{"formula": "Ni18ThO20", "sg": "P4/nmm", "xc": "r²SCAN+U", "ρ [g/cc]": 7.14, "energy above the convex hull of competing phases [meV/atom]": 32}
{"formula": "SZr2", "sg": "Pnma, No. 62", "xc": "a learned potential, on a structure that the potential relaxed and DFT didn't", "MLIP-relaxed volume (no DFT relaxation) [Å³/atom]": 18.86, "MLFF formation energy E_form of the MLFF-optimised structure without DFT re-optimisation [eV/atom]": -1.134, "ML-potential decomposition energy (negative if stable, structure relaxed by the potential and not by DFT) [meV/atom]": 132}
{"formula": "C6Ga3Hf10Sn2", "sg": "P-6m2, No. 187", "xc": "DFT-r2SCAN", "formation enthalpy [eV/atom]": -0.85}
{"formula": "BC7Na", "sg": "Pm, No. 6", "xc": "DFT-r2SCAN", "shear modulus μ [GPa]": 81, "Young's modulus of elasticity [GPa]": 195}
{"formula": "RhHg2", "sg": "P4/mmm", "xc": "rev-vdW-DF2", "ρ [g/cc]": 13.03, "energy above the convex hull of competing phases [meV/atom]": 27, "density of states at the Fermi level [per eV per atom]": 0.34}
{"formula": "IrSi", "sg": "P213, No. 198", "xc": "DFT-r2SCAN", "total magnetic moment per atom [Bohr magnetons per atom]": 0.00}
{"formula": "Si4Te5Se3", "sg": "I-4", "case": "Sb on Te's site", "xc": "the study of a defect (r²SCAN, against HSE06's band edges)", "defect formation energy for a midgap Fermi level, minimized over the allowed atomic chemical potentials [eV]": 1.48}
{"formula": "Ga2KRh", "sg": "P4/nmm, No. 129", "case": "(001) surface", "xc": "r²SCAN+rVV10", "work function φ [eV]": 2.57}
{"formula": "Pr4O5", "sg": "I4/m", "xc": "DFT-r2SCAN", "bulk modulus K [GPa]": 119}
{"formula": "Mg4Se3Te", "sg": "P4/nmm, No. 129", "xc": "r²SCAN+rVV10", "total magnetic moment per atom [Bohr magnetons per atom]": 0.00}
{"formula": "W2SiS6", "sg": "P2", "case": "(001) surface", "xc": "r²SCAN+rVV10", "surface energy per unit area [J m-2]": 0.10}
{"formula": "GeHfSe3", "sg": "Pnma, No. 62", "xc": "r²SCAN+rVV10", "formation enthalpy [eV/atom]": -1.01}
{"formula": "Hg2Pd5Sb", "sg": "P4/mmm, No. 123", "xc": "DFT-r2SCAN", "total magnetic moment per atom [Bohr magnetons per atom]": 0.00}
{"formula": "CuKNd2S4", "sg": "Cmcm, No. 63", "case": "gap: HSE06, wavelength: 589, thickness: 500", "xc": "DFT-r2SCAN", "remark": "4f levels left out", "calculated Kane parameter E_p for the transition across the lowest direct bandgap [eV]": 0.00}
{"formula": "In8Sb16Sn4TcZn3", "sg": "P-4m2, No. 115", "xc": "r²SCAN+rVV10", "total magnetic moment per atom [Bohr magnetons per atom]": 0.03}
{"formula": "BiGdO12Sc3Y", "sg": "P1, No. 1", "xc": "DFT-HSE06", "calculated energy gap [eV]": 4.41}
{"formula": "AgBa", "sg": "Pnma, No. 62", "case": "neutral barium vacancy, Ba-rich", "xc": "DFT-r2SCAN", "energy of formation [eV]": 1.71}
{"formula": "La2CuAlO6", "sg": "R-3", "xc": "DFT-HSE06", "calculated smallest valence-to-conduction band separation at the same k-point [eV]": 2.46}
{"formula": "Ag5Ga6O12", "sg": "P-3m1, No. 164", "xc": "DFT-r2SCAN", "atomic volume [Å³/atom]": 12.3}
{"formula": "Li4Mo4N7", "sg": "R3m, No. 160", "xc": "DFT-r2SCAN", "formation enthalpy [eV/atom]": -0.64}
{"formula": "calcite-type CO3Sr", "xc": "r²SCAN+U", "total magnetic moment per atom [Bohr magnetons per atom]": 0.00}
{"formula": "As3LuZr2", "sg": "P63/mmc, No. 194", "xc": "DFT-r2SCAN", "ρ [g/cc]": 7.60, "energy above the convex hull of competing phases [meV/atom]": 30, "atomization energy per atom [eV/atom]": 5.47, "density of states at the Fermi level [per eV per atom]": 0.35}
{"formula": "Y2C3Te", "sg": "C2/m", "case": "(100) surface", "xc": "r²SCAN+rVV10", "surface energy per unit area [J m-2]": 0.61}
{"formula": "CsPaO3", "sg": "Pm-3m", "xc": "r²SCAN+rVV10", "atomic volume [Å³/atom]": 17.2}
{"formula": "CaGe8Te24Y7", "sg": "R3, No. 146", "xc": "RPBE", "remark": "on (0001)", "PZC (RPBE) [V]": 0.84, "double-layer capacitance (RPBE) [μF/cm²]": 11.7}
{"formula": "Hf4Mg3N8Nb", "sg": "P-4m2, No. 115", "xc": "DFT-r2SCAN", "remark": "the magnetic order is undecided", "total magnetic moment per atom [Bohr magnetons per atom]": 0.00}
{"formula": "CsH3SSe", "sg": "P21/m, No. 11", "xc": "DFT-HSE06", "formation enthalpy [eV/atom]": -0.49}
{"formula": "Li3Ti3Ta5Ir8Si8", "sg": "R3m", "xc": "DFT-r2SCAN", "shear modulus μ [GPa]": 97, "Young's modulus of elasticity [GPa]": 253}
{"formula": "Se19W10", "sg": "Imm2, No. 44", "case": "(010) surface, slab: large", "xc": "the study of adsorption in HSE06 (starting from r²SCAN+rVV10's structures)", "adsorption energy E_ads of CO calculated with the HSE06 hybrid functional [eV]": -0.59}
{"formula": "CaGe2Ru2", "sg": "I4/mmm, No. 139", "xc": "DFT-r2SCAN", "ρ [g/cc]": 7.13, "energy above the convex hull of competing phases [meV/atom]": -78, "atomization energy per atom [eV/atom]": 5.05, "density of states at the Fermi level [per eV per atom]": 0.38}
{"formula": "Cd2In2Te5", "sg": "C2, No. 5", "xc": "r²SCAN+rVV10", "ρ [g/cc]": 5.75, "energy above the convex hull of competing phases [meV/atom]": 6, "atomization energy per atom [eV/atom]": 2.75}
{"formula": "BClH4Na2", "sg": "P-3m1, No. 164", "xc": "r²SCAN+rVV10", "formation enthalpy [eV/atom]": -0.80}